First-principles data

CrPt6Cu (space group Fm-3m), at 4 gigapascals by MGGAC => computed energy gap 0.00 eV
NpSn3 (space group P4/mmm), +1.5% (100) biaxial strain, out-of-plane dimension fixed by HISS => DOS near EF (about ±0.4 eV) 0.396 states/eV per atom, maximum local spin moment 3.892 μ_B; vs experimental value: unstrained NpSn3 (Pm-3m): ordered moment = 0.28 μB (for Np)